Computed values

amorphous multicomponent oxide with In, Ga and Zn cations in a mole ratio of 2:1:3, Zn atom (bonded to 4 O and 1 H; to 5 O without the defect; 1.76 Å from the defect) at an O vacancy holding one H (charge +1; as H on metal; the missing O was bonded to 1 In, 1 Ga and 2 Zn; nearest metals Zn at 1.8 Å, Zn at 1.9 Å, In at 2.2 Å, Ga at 2.3 Å and Zn at 3.4 Å) by DFT-r2SCAN (remark: not checked against measurements; a learned potential made the glass; without the cell's charged background, about 0.2 eV higher per unit of positive charge; with the core hole its sign may differ) → initial-state Zn 1s binding-energy shift (relative to its element's mean in the defect-free film) 0.47 eV, initial-state Zn 1s binding-energy shift (relative to the same atom without the defect) 0.75 eV
Mo₂C (molybdenum carbide) (Pbcn, #60), Nb diffusion by exchange with a vacancy, replacing molybdenum, paired with a molybdenum vacancy, with a < c < b by PBEsol on r²SCAN geometries (remark: the same calculation in r2SCAN missed its lab check) → activation energy of diffusion at a fixed vacancy concentration 2.71 eV
CHOH on Ru(0001) with 11.8 preadsorbed F atoms per nm², cell cross-section 1.02 nm^2 by RPBE//rev-vdW-DF2 (remark: the same calculation in rev-vdW-DF2 missed its lab check on clean surfaces; an adsorbed state may be short-lived) → change in adsorption energy from the clean surface (positive if weaker) 0.37 eV
shorted thin-film capacitor of wurtzite-structured Al₀.₈₆B₀.₁₄N(0001) with N-terminated TaN(111) as top and bottom electrodes, 8 cation planes thick, ordered alloy with zigzag chains of the rarer cation, rock-salt TaN strained to fit the film, single domain, at the interface that the polarization points away from by r²SCAN+rVV10 (remark: not checked against measurements; an electrode reconstructed; an interface reacted) → areal density of contacts from the film's Al to the electrode's Ta 16.1 per nm², shortest length of contacts from the film's Al to the electrode's Ta 2.82 Å, mean length of contacts from the film's Al to the electrode's Ta 3.25 Å